Calculated properties

| Crystal | Case | Method | Remark | Result |
|---|---|---|---|---|
| free pair of neutral copper atoms | lowest-energy state found, classical scattering from the repulsive branch, as a function of c.m. collision energy | scalar-relativistic MP2 | not checked against measurements; less sure, as one determinant describes the pair poorly | momentum-transfer cross section (at 100 eV) 3.49 Å² |
| free pair of neutral niobium and platinum atoms | lowest-energy state found, classical scattering from the repulsive branch, as a function of c.m. collision energy | scalar-relativistic PBE0 | not checked against measurements | momentum-transfer cross section (at 100 eV) 4.93 Å²; momentum-transfer cross section (at 300 eV) 3.33 Å²; momentum-transfer cross section (at 1000 eV) 1.98 Å²; momentum-transfer cross section (at 3000 eV) 1.11 Å² |
| free pair of neutral cadmium and indium atoms | lowest-energy state found, classical scattering from the repulsive branch, as a function of c.m. collision energy | scalar-relativistic MP2 | not checked against measurements | momentum-transfer cross section (at 100 eV) 5.43 Å² |
| free pair of neutral magnesium and palladium atoms | lowest-energy state found, classical scattering from the repulsive branch, as a function of c.m. collision energy | scalar-relativistic PBE0 | not checked against measurements | momentum-transfer cross section (at 100 eV) 3.56 Å²; momentum-transfer cross section (at 300 eV) 2.13 Å²; momentum-transfer cross section (at 1000 eV) 1.05 Å²; momentum-transfer cross section (at 3000 eV) 0.502 Å² |
| free pair of neutral copper and bismuth atoms | lowest-energy state found, classical scattering from the repulsive branch, as a function of c.m. collision energy | scalar-relativistic ωB97M-V | not checked against measurements | momentum-transfer cross section (at 100 eV) 4.75 Å²; momentum-transfer cross section (at 300 eV) 3.10 Å²; momentum-transfer cross section (at 1000 eV) 1.74 Å²; momentum-transfer cross section (at 3000 eV) 0.967 Å² |
| free pair of neutral strontium and yttrium atoms | lowest-energy state found, classical scattering from the repulsive branch, as a function of c.m. collision energy | scalar-relativistic LDA | not checked against measurements | momentum-transfer cross section (at 100 eV) 5.10 Å²; momentum-transfer cross section (at 300 eV) 3.11 Å²; momentum-transfer cross section (at 1000 eV) 1.61 Å²; momentum-transfer cross section (at 3000 eV) 0.838 Å² |
| free pair of neutral osmium and lead atoms | lowest-energy state found, classical scattering from the repulsive branch, as a function of c.m. collision energy | scalar-relativistic PBE0 | not checked against measurements | momentum-transfer cross section (at 100 eV) 6.00 Å²; momentum-transfer cross section (at 300 eV) 3.97 Å²; momentum-transfer cross section (at 1000 eV) 2.34 Å²; momentum-transfer cross section (at 3000 eV) 1.36 Å² |
| free pair of neutral iron and cobalt atoms | lowest-energy state found, classical scattering from the repulsive branch, as a function of c.m. collision energy | scalar-relativistic CCSD(T) | not checked against measurements; less sure, as one determinant describes the pair poorly | momentum-transfer cross section (at 100 eV) 2.96 Å²; momentum-transfer cross section (at 300 eV) 1.88 Å²; momentum-transfer cross section (at 1000 eV) 1.03 Å²; momentum-transfer cross section (at 3000 eV) 0.550 Å² |
| free pair of neutral lutetium and hafnium atoms | lowest-energy state found, classical scattering from the repulsive branch, as a function of c.m. collision energy | scalar-relativistic ωB97M-V | not checked against measurements | momentum-transfer cross section (at 100 eV) 5.09 Å²; momentum-transfer cross section (at 300 eV) 3.38 Å²; momentum-transfer cross section (at 1000 eV) 2.06 Å²; momentum-transfer cross section (at 3000 eV) 1.23 Å² |
| free pair of neutral sulfur and lead atoms | lowest-energy state found, classical scattering from the repulsive branch, as a function of c.m. collision energy | scalar-relativistic PBE0 | not checked against measurements | momentum-transfer cross section (at 100 eV) 4.47 Å²; momentum-transfer cross section (at 300 eV) 2.75 Å²; momentum-transfer cross section (at 1000 eV) 1.48 Å²; momentum-transfer cross section (at 3000 eV) 0.753 Å² |
| free pair of neutral iridium and bismuth atoms | lowest-energy state found, classical scattering from the repulsive branch, as a function of c.m. collision energy | scalar-relativistic MP2 | not checked against measurements; far from CCSD(T), as second order isn't enough | momentum-transfer cross section (at 100 eV) 6.10 Å²; momentum-transfer cross section (at 300 eV) 4.10 Å² |
| free pair of neutral indium and tin atoms | lowest-energy state found, classical scattering from the repulsive branch, as a function of c.m. collision energy | scalar-relativistic Hartree-Fock | not checked against measurements | momentum-transfer cross section (at 100 eV) 5.52 Å²; momentum-transfer cross section (at 300 eV) 3.62 Å²; momentum-transfer cross section (at 1000 eV) 2.03 Å²; momentum-transfer cross section (at 3000 eV) 1.10 Å² |